Calculated properties

amorphous SiO₂ with 4.1×10¹⁴ OH/cm², reaction O-H* + Ru(acac)2(CO)2 → O-Ru(acac)(CO)2* + Hacac (Ru(acac)2(CO)2 = bis(acetylacetonato)dicarbonylruthenium) at a full inhibitor layer of (dimethylamino)trimethylsilane (bound by SiMe3(NMe2) + H* → SiC3H9* + C2H7N; 2.8 per nm²), less one molecule per cell,, supercell area of 1.45 nm² / rev-vdW-DF2//r²SCAN+rVV10 (remark: not checked against measurements; one patch of a glass that a learned potential made; the slab has a lower form; the top may be a constrained point on the way into the layer) / ΔE‡ relative to the separated reactants: 0.51 eV / increase in TS energy caused by the inhibitor, relative to the uninhibited surface, each at its best site: 0.64 eV
bare Ru(0001), reaction HfCp2Me2 → Hf(C5H5)Me2* + C5H5* (HfCp2Me2 = bis(cyclopentadienyl)dimethylhafnium) at a full inhibitor layer of bis(dimethylamino)dimethylsilane (bound by SiMe2(NMe2)2 → SiC6H17N2* + ½ H2; 1.9 per nm²), less one molecule per cell,, 1.57 nm² cell / optB88-vdW//r²SCAN+rVV10 (remark: not checked against measurements; an unconfirmed saddle) / ΔE‡ relative to the separated reactants: -0.17 eV / Ea from the adsorbed state: 1.05 eV
bare W(110), reaction HfCp(NMe2)3 → Hf(C5H5)(NMe2)2* + NMe2* (HfCp(NMe2)3 = (cyclopentadienyl)tris(dimethylamido)hafnium) at a full inhibitor layer of butanethiol (bound by BuSH → C4H9S* + ½ H2; 6.1 per nm²), less one molecule per cell,, 1.48 nm² cell / r²SCAN+rVV10 (remark: not checked against measurements; from a constrained structure, not a true saddle; the reference layer relaxed to a lower form) / ΔE‡ relative to the separated reactants: 5.37 eV / Ea from the adsorbed state: 6.01 eV / increase in TS energy caused by the inhibitor, relative to the uninhibited surface, each at its best site: 8.34 eV
hydroxylated (0001) face of hexagonal La₂O₃ at an areal OH density of 10.0 nm⁻², reaction O-H* + HfCl4 → O-HfCl3* + HCl at a full inhibitor layer of butanethiol (bound by BuSH + OH* → C4H9S* + H2O; 5.8 per nm²), supercell area of 1.20 nm² / rev-vdW-DF2//r²SCAN+rVV10 (remark: not checked against measurements; a higher saddle may lie on the way; from a constrained structure, not a true saddle; other bonds change too; the slab has a lower form; the surface has many forms, and lower ones may exist) / ΔE‡ relative to the separated reactants: 2.00 eV / Ea from the adsorbed state: 2.31 eV / increase in TS energy caused by the inhibitor, relative to the uninhibited surface, each at its best site: 4.09 eV
amorphous HfO2 with 6.7 F per nm², reaction [C4H9S]* + Ru(tmm)(CO)3 → [C4H9S]Ru(tmm)(CO)2* + CO (Ru(tmm)(CO)3 = tricarbonyl(trimethylenemethane)ruthenium) at a full inhibitor layer of butanethiol (bound by BuSH + F* → C4H9S* + HF; 4.2 per nm²), less one molecule per cell,, 1.19 nm² cell / ωB97M-V//r²SCAN+rVV10 (remark: not checked against measurements; an unconfirmed saddle; one patch of a glass that a learned potential made; the slab has a lower form) / ΔE‡ relative to the separated reactants: 1.04 eV / Ea from the adsorbed state: 1.89 eV
amorphous Al₂O₃ with 7.2×10¹⁴ OH/cm², reaction O-H* + ZnEt2 → O-ZnEt* + C2H6 (ZnEt2 = diethylzinc) at a full inhibitor layer of aniline (bound by aniline + OH* → C6H6N* + H2O; 4.5 per nm²), less one molecule per cell,, supercell area of 1.11 nm² / HSE06-D3(BJ)//r²SCAN+rVV10 (remark: not checked against measurements; one patch of a glass that a learned potential made; the slab has a lower form) / ΔE‡ relative to the separated reactants: 0.27 eV / increase in TS energy caused by the inhibitor, relative to the uninhibited surface, each at its best site: 0.91 eV / adsorbed-product state energy with respect to the isolated reactants: -1.30 eV / reaction energy from the separated reactants to the separated products: -1.54 eV
clean (0001) surface of cobalt, reaction [C4H10O3P]* + HfCl4 → Cl* + [C4H10O3P]HfCl3* at a full inhibitor layer of butylphosphonic acid (bound by BuPO3H2 → PC4H10O3* + ½ H2; 5.4 per nm²), less one molecule per cell,, supercell area of 1.47 nm² / r²SCAN+rVV10 (remark: not checked against measurements; the top may be a constrained point on the way into the layer) / ΔE‡ relative to the separated reactants: 0.04 eV
clean (111) surface of copper, reaction [C4H9S]* + SiH(NMe2)3 → NMe2* + [C4H9S]SiH(NMe2)2 (SiH(NMe2)3 = tris(dimethylamino)silane) at a full inhibitor layer of butanethiol (bound by BuSH → C4H9S* + ½ H2; 6.1 per nm²), less one molecule per cell,, supercell area of 1.48 nm² / r²SCAN+rVV10 (remark: not checked against measurements; from a constrained structure, not a true saddle) / ΔE‡ relative to the separated reactants: 2.86 eV / Ea from the adsorbed state: 3.36 eV
bare cubic TaN(100), distorted, reaction MoO2Cl2 → MoO2Cl* + Cl* at a full inhibitor layer of aniline (bound by aniline → C6H6N* + ½ H2; 3.9 per nm²), less one molecule per cell,, 1.54 nm² cell / rev-vdW-DF2//r²SCAN+rVV10 (remark: not checked against measurements; from a constrained structure, not a true saddle; its electronic state is in doubt; the ideal slab's distortion is peculiar to this cell) / ΔE‡ relative to the separated reactants: -4.43 eV / Ea from the adsorbed state: 0.70 eV / increase in TS energy caused by the inhibitor, relative to the uninhibited surface, each at its best site: 0.48 eV
amorphous Si₂N₂O (1.7 NH₂/nm², 3.4 OH/nm², 3.4 NH/nm²), reaction N-H* + Hf(NMe2)4 → N-Hf(NMe2)3* + HNMe2 (Hf(NMe2)4 = tetrakis(dimethylamido)hafnium) at a full inhibitor layer of (dimethylamino)trimethylsilane (bound by SiMe3(NMe2) + H* → SiC3H9* + C2H7N; 2.5 per nm²), less one molecule per cell,, supercell area of 1.18 nm² / HSE06-D3(BJ)//r²SCAN+rVV10 (remark: not checked against measurements; its edge-sharing tetrahedra may be unusually reactive; one patch of a glass that a learned potential made; the slab has a lower form) / ΔE‡ relative to the separated reactants: 0.46 eV / Ea from the adsorbed state: 1.39 eV / increase in TS energy caused by the inhibitor, relative to the uninhibited surface, each at its best site: 1.62 eV / adsorbed-product state energy with respect to the isolated reactants: -0.16 eV / reaction energy from the separated reactants to the separated products: -0.48 eV
clean (111) surface of iridium, reaction Hf(NMe2)4 → C8H23HfN4* + H* (by C-H scission; Hf(NMe2)4 = tetrakis(dimethylamido)hafnium) at a full inhibitor layer of aniline (bound by aniline → aniline*; 1.3 per nm²), less one molecule per cell,, supercell area of 1.59 nm² / r²SCAN+rVV10 (remark: not checked against measurements) / ΔE‡ relative to the separated reactants: -2.76 eV / Ea from the adsorbed state: 0.53 eV / increase in TS energy caused by the inhibitor, relative to the uninhibited surface, each at its best site: 0.72 eV / adsorbed-product state energy with respect to the isolated reactants: -3.69 eV
bare NiSi(010), in the setting Pnma, whose b is the shortest axis, reaction MoO2Cl2 → MoOCl2* + O* at a full inhibitor layer of aniline (bound by aniline → C6H6N* + H*; 2.7 per nm²), less one molecule per cell,, 1.13 nm² cell / optB88-vdW//r²SCAN+rVV10 (remark: not checked against measurements; the slab has a lower form) / ΔE‡ relative to the separated reactants: -1.91 eV / Ea from the adsorbed state: 0.62 eV / increase in TS energy caused by the inhibitor, relative to the uninhibited surface, each at its best site: -0.38 eV / adsorbed-product state energy with respect to the isolated reactants: -2.13 eV